According to r²SCAN ΔSCF on HSE06 geometries, an Al atom (bonded to 5 O at 1.86 to 2.02 Å; 2.9 Å from the defect's centre; 4.3 Å into the amorphous Al2O3 from the interface at the C face (000-1) of 4H-SiC) at an O vacancy (charge +2; 5.3 Å into the amorphous Al2O3 from the interface at the C face (000-1) of 4H-SiC) in a stack of Al₂O₃ on (0001) 4H-SiC (remark: atoms' shifts narrowly missed their lab check; one small model of the interface; includes a wider rearrangement of the stack; the frozen core made Al's shifts 12% off in test molecules) has an Al 2p core-level shift with respect to the mean binding energy in the interior of a-Al₂O₃ without the defect of 1.96 eV.

According to hybrid DFT (HSE06), Rh_{Hf} in m-HfO₂ (charge 0, spin 1/2, about C1 symmetry, nucleus: O with 3 Hf at 2.15 to 2.30 Å and 1 Rh at 2.17 Å, 2.17 Å from the atom with the most spin) has a spin-up minus spin-down p occupation in the atom's PAW sphere of 0.006 electrons.

At the optB88-vdW//rev-vdW-DF2 level, the reaction Ru(acac)(CO)* → Ru(acac)* + CO* on Al/Ru-terminated RuAl(110) (acac: acetylacetonate) (remark: this method puts whole depositions too far uphill) shows a ΔE of reaction with adsorbates at infinite separation of -0.08 eV.

According to r²SCAN ΔSCF on r²SCAN+rVV10 geometries, a surface Si atom (bonded to O and 2 C, and to O of the adsorbate; 1.5 Å below the adsorbate-free surface's top heavy atom) beside reacted acetone (turned into C4H9O (with CH3 from the slab, on Si)) on amorphous SiO₂ terminated with 2.1 OSiMe3 and 2.1 OH per nm² (adsorbed at a surface density of 0.69 × 10¹⁴ per cm²) (remark: its lab check passed, but had no case like this; one small patch, and a learned potential made the glass; the surface is metastable, as it has a lower form; other products may be lower) has a BE(Si 2p3/2) relative to E_vac of the surface prior to adsorption (single-line experimental calibration) of 106.18 eV, a Si 2p3/2 CLS relative to the substrate component of -2.20 eV, a Si 2p3/2 initial-state shift vs. the substrate line of -1.96 eV and a Si 2p3/2 core-level shift from the substrate line (final-state part only) of -0.24 eV.

At the PBEsol ΔSCF on r²SCAN geometries level, a Si atom (bonded to 3 O at 1.64 to 1.65 Å and 1 N at 1.67 Å; bonded to the added N; 3.6 Å into the amorphous SiO2 from the electrode's outer plane) at N on O's site (2.1 Å into the amorphous SiO2 from the electrode's outer plane) in a stack of HfO₂/SiO₂ (both amorphous) between (001)-oriented TiN electrodes with O added at an areal density of 1.7 nm⁻² (remark: atoms' shifts narrowly missed their lab check; one small model of the interface; the stack has a lower, rebuilt form; the shift's zero is unsure by a few tenths of an eV; the frozen core made Si's shifts 12% too large in test molecules) shows a Si 2p binding energy shift with respect to the average in defect-free amorphous SiO₂ at 3–5.5 Å from the metal of -1.31 eV, a Si 2p initial-state BE shift relative to the average for atoms between 3 and 5.5 Å from the metal in pristine amorphous SiO₂ of -0.94 eV and a core-hole screening contribution to the Si 2p binding energy shift, referenced to the average over sites 3–5.5 Å from the metal in defect-free a-SiO₂ of -0.37 eV.

According to DFT-LDA, 8-formula-unit perovskite CaTiO₃ cell containing 2 K substituted for Ca and 1 vacant O site (lowest-energy configuration found, zero stress, space group Pm, pseudocubic axes with a ≤ b ≤ c) (remark: not checked against measurements; the perovskite cell's tilts and polarity may come from its cation order) has a mean angle subtended at a shared anion by adjacent octahedral cations of 158.7 degrees.

According to r²SCAN+rVV10, the band of the C-C stretch of CH bonded to two C and Hf (mixed with the bend of CH bonded to two C and Hf; C-C stretch of CH3 bonded to C; the highest in wavenumber of 3 such; 2 modes per cell) at the reacting site after the step Si-H* + Hf(MeCp)2Me(OMe) → Si-Hf(MeCp)2(OMe)* + CH4 on H-passivated Si(100)-2×1 surface made up of H–Si–Si–H dimers (slab model with a cell area of 1.2 nm²) (remark: the product may have lower forms) has a harmonic freq. (intensity-weighted avg.) of 1524 cm⁻¹ and a harmonic frequency with H replaced by D of 1484 cm⁻¹.

At the TASK on r²SCAN+rVV10 geometries level, the W/o-Hf₀.₅Zr₀.₅O₂/W stack in short circuit ((001)-oriented Pca2_1 film, (110)-oriented metal) (8 cation planes thick, ordered alloy, bcc W strained to fit the film, abrupt single-domain model, polarization relative to cubic fluorite, Ti replacing the metal in the top electrode's first plane, P pointing away from the top interface) (remark: not checked against measurements) shows an out-of-plane electric field E_film (negative if opposed to the polarization P) of 5.5 MV/cm.